Computed values

| Crystal | Symmetry | System | Method | Result | experiment |
|---|---|---|---|---|---|
| cubic AlAs | - | - | DFT-PBE | isotropic aggregate V<sub>P</sub> 5.791 km s⁻¹; S-wave velocity of the polycrystalline material 3.332 km s⁻¹; Θ<sub>D</sub> (elastic) 384.3 K | longitudinal speed of sound 5.7 km/s (approximate, derived from GaAs/AlAs superlattice line frequencies with elastic model, along growth axis, Raman folded acoustic phonons), Debye temperature 417 K (sphalerite) |
| beta-SrCN<sub>2</sub> | - | (0001) biaxial strain, ε<sub>∥</sub> = +1.6%, ε<sub>⊥</sub> = 0 | HSE06@PBE | computed direct band gap 5.283 eV | - |
| Na<sub>2</sub>O | Fm-3m | under an applied pressure of 2.5 GPa | DFT-PBEsol | VRH shear modulus G 35.59 GPa; Young's modulus E in the Hill approximation 89.09 GPa; elastic constant C<sub>11</sub> 120.8 GPa; elastic constant C<sub>12</sub> 29.25 GPa; elastic constant C<sub>44</sub> 30.05 GPa | - |
| Rb | Im-3m | +2.4% (111) biaxial strain | MACE-MPA-0 (machine-learned potential) | elastic strain energy 2.884 meV atom⁻¹; mean biaxial stress (tension positive) 0.231 GPa | - |